Calculations on Pnma NiSi(011)/P2₁/m V₂O₅(001) with r2SCAN+rVV10 (remark: this method failed a lab check: work of separation) yield a work of separation of 1.44 J/m².